{"compound": "BaHgAsH", "space_group": "P3m1", "method": "r²SCAN", "lowest frequency by r2SCAN among the optical phonons at the zone's centre and the waves that double the cell [cm⁻¹]": 35}
{"compound": "Cu₂CdGeO₄", "space_group": "C222", "system": "element: Cu", "method": "r²SCAN", "lowest frequency by r2SCAN among the optical phonons at the zone's centre and the waves that double the cell [cm⁻¹]": 22}